According to HSE06, the (1-11) surface of C18H20Cu2I2N2O4S2 in P-1 (ending in half a plane of H2I2 over H, from the bulk band edges) has an electron affinity of 4.17 eV.

At the r2SCAN level, the (0001) surface of BaZr4(PO4)6 in R-3 (ending in Zr over 3 O, from the bulk band edges) shows an electron affinity of 3.38 eV.

According to HSE06, the (001) face of HfY2O5 in No. 63 (Y-terminated, with O beneath, from the bulk band edges) has an electron affinity of -0.57 eV.

At the r2SCAN level, the (001) face of VAgSrO4 in No. 11 (O-terminated, with Ag and V beneath, from the bulk band edges) shows an electron affinity of 3.84 eV.

At the r2SCAN level, the (11-20) surface of CsNdO2 in P63/mmc (ending in CsNdO2 over CsNdO2, from the bulk band edges) (remark: 4f levels left out) shows an electron affinity of -0.28 eV.

According to HSE06, the (001) surface of Ga(SO4)F in P-1 (ending in half a plane of Ga over O, from the bulk band edges) has an electron affinity of 3.98 eV.

According to HSE06, the (021) surface of Ca2PN3 in Cmce (ending in Ca over N, Ca (out of CaN), N (out of CaN), P, N and Ca, from the bulk band edges) has an electron affinity of -0.84 eV.

At the r²SCAN+rVV10 level, the (33-1) surface of Mg2CdTe3 in Cc (ending in Mg2CdTe3 over Mg2CdTe3, from the bulk band edges) shows an electron affinity of 3.55 eV.

At the HSE06 level, the (01-12) face of Al3NaCs2F12 in No. 166 (Cs-terminated, with 2 F beneath, from the bulk band edges) shows an electron affinity of -0.29 eV.

According to r2SCAN, the (110) face of GaCo4CuS8 in No. 216 (terminated by half a plane of S, with 2 Co beneath, from the bulk band edges) has an electron affinity of 5.02 eV.

According to r²SCAN+rVV10, the (010) face of SbN2F5 in No. 71 (terminated by 2 F, with N beneath, from the bulk band edges) has an electron affinity of 5.78 eV.

According to r²SCAN+U, the (221) face of CoLaB3O7 in No. 67 (terminated by 2 O, with B beneath, from the bulk band edges) has an electron affinity of 2.95 eV.

According to r2SCAN, the (001) face of ordered Sr0.5Ca0.5O2 in No. 12 (O-terminated, with Ca beneath, from the bulk band edges) has an electron affinity of 1.32 eV.

At the HSE06 level, the (11-20) face of Sc7NiCl12 in No. 148 (Cl-terminated, with Cl and Cl beneath, from the bulk band edges) shows an electron affinity of 3.21 eV.

At the HSE06 level, the (112) face of MoZrSc2O8 in No. 65 (O-terminated, with 3 O beneath, from the bulk band edges) shows an electron affinity of 5.04 eV.

At the r2SCAN level, the (110) face of BaSF in No. 12 (Ba-terminated, with F beneath, from the bulk band edges) shows an electron affinity of 1.11 eV.